Simulation summary

| Formula | Space group | Case | Method | Result |
|---|---|---|---|---|
| WMoN2 | P-3m1 | - | r2SCAN | DOS within ~0.2 eV of E<sub>F</sub> 0.427 states/eV per atom; Fermi-surface average of v<sub>F</sub> 7.578 10⁵ m/s |
| RhCoAl2 | P4/mmm | (110) surface, 4.2 Å film | WC | DOS within ~0.2 eV of E<sub>F</sub> 1.000 states/eV per atom; spin polarization near the Fermi level -41.78 %; maximum local spin moment 0.781 Bohr magnetons |
| orthorhombic GaAl<sub>2</sub>As<sub>3</sub> | Immm | (001) surface plane, film 11.2 angstroms in thickness | LDA | DOS within ~0.2 eV of E<sub>F</sub> 0.383 states/eV per atom |
| tetragonal FeCoPd | I4mm | - | PBEsol | DOS within ~0.2 eV of E<sub>F</sub> 1.021 states/eV per atom; Fermi-surface average of v<sub>F</sub> 2.834 10⁵ m/s; spin polarization near the Fermi level -67.24 %; maximum local spin moment 2.747 Bohr magnetons |